At the SCAN+rVV10 level, a (110) slab of ScSbSe (P4/nmm, #129) (10.7 Å film) shows an electronic density of states near the Fermi level (within about 0.2 eV) of 0.445 states/eV per atom.
According to HSE06, a thin film exposing the (110) face of Co<sub>2</sub>ZnSi (about 11 Å thick (on the ordered crystal's own axes)) has an electronic density of states near the Fermi level (within about 0.2 eV) of 0.325 states/eV per atom.
At the LDA level, a (100) slab of LaZnNiGe<sub>2</sub> (I-4m2, #119) (4.1 Å film) shows an electronic density of states near the Fermi level (within about 0.2 eV) of 0.472 states/eV per atom.
According to PBEsol, a thin film exposing the (001) face of ScZrBi (about 8 Å thick (on the ordered crystal's own axes), with Li for the outermost Sc) has an electronic density of states near the Fermi level (within about 0.2 eV) of 1.241 states/eV per atom.
According to PBEsol, CuAl<sub>2</sub>Se<sub>4</sub> (I-42m, #121) has an electronic density of states near the Fermi level (within about 0.2 eV) of 0.520 states/eV per atom, a Hill-averaged shear modulus G<sub>H</sub> of 19.23 GPa, a Hill Young's modulus E<sub>H</sub> of 50.14 GPa, a single-crystal elastic constant C11 of 59.31 GPa, a single-crystal elastic constant C12 of 42.73 GPa and a single-crystal elastic constant C13 of 29.06 GPa.
According to PBEsol, a thin film exposing the (110) face of La<sub>2</sub>AgCu (about 8 Å thick, with Mg for the outermost Ag) has an electronic density of states near the Fermi level (within about 0.2 eV) of 1.188 states/eV per atom.
At the PBEsol level, a (0001) slab of BaPb<sub>3</sub> (R-3m, #166) (14.3 Å film) shows an electronic density of states near the Fermi level (within about 0.2 eV) of 0.455 states/eV per atom.
At the HSE06 level, a (001) slab of Ta<sub>5</sub>WMo<sub>6</sub> (Immm, #71) (6.8 Å film) shows an electronic density of states near the Fermi level (within about 0.2 eV) of 0.892 states/eV per atom.
According to HSE06, a (110) slab of ScZrRh<sub>2</sub> (Fm-3m, #225) (6.8 Å film) has an electronic density of states near the Fermi level (within about 0.2 eV) of 0.590 states/eV per atom.
According to LDA (VWN), a (100) slab of TaRh<sub>2</sub>Ni (I4/mmm, #139) (7.7 Å film) has an electronic density of states near the Fermi level (within about 0.2 eV) of 0.893 states/eV per atom.
According to HSE06, the (001) surface of Pd2InSb (P21/c) (9.2 Å film) has an electronic density of states near the Fermi level (within about 0.2 eV) of 0.297 states/eV per atom.
According to vdW-DF-C09, a (100) slab of Sc<sub>5</sub>SnTe<sub>5</sub> (C2/m, #12) (12.2 Å film) has an electronic density of states near the Fermi level (within about 0.2 eV) of 0.416 states/eV per atom.